First-principles data

compound  case  functional  remark  result
otherwise H-covered C(001)-2×1 (diamond)  reaction H(g) + SiH2Cl* → SiH2* + HCl(g) (abstraction by a radical) at a surface C atom, H on an adjacent C, 1.01 nm² surface cell  r2SCAN+rVV10  -  TS distance between the H and Cl atoms that become bonded 1.50 angstrom; TS bond length of the Si–Cl bond that is cleaved 2.40 angstrom; lower bound on the imaginary mode frequency at the first-order saddle point 334 1/cm
amorphous SiO₂ surface with an OH density of 4.1 nm⁻²  reaction O-H* + O-VCl3* → (O)2VCl2* + HCl (later ligand exchange; following O-H* + VCl4 → O-VCl3* + HCl; the grafted V is bonded to one O and one OH of the surface), 1.45 nm² supercell  r2SCAN+rVV10  one patch of a glass that a learned potential made  TS distance between the H and Cl atoms that become bonded 1.45 angstrom; TS bond length of the O–H bond that is cleaved 1.34 angstrom; TS bond length of the V–Cl bond that is cleaved 2.57 angstrom; lower bound on the imaginary mode frequency at the first-order saddle point 510 1/cm